{"compound": "Ti2Nb2CN3", "space_group": "I4/mmm", "method": "MS2", "remark": "doubtful: it includes the strain energy of another functional's geometry", "energy of mixing from TiNbN2 and TiNbC2 in the P4/mmm structure [meV/atom]": -25.71}
{"compound": "Ti2Nb2C3N", "space_group": "I4/mmm", "method": "DFT (PBE)", "remark": "doubtful: it includes the strain energy of another functional's geometry", "energy of mixing from TiNbN2 and TiNbC2 in the P4/mmm structure [meV/atom]": -6.637}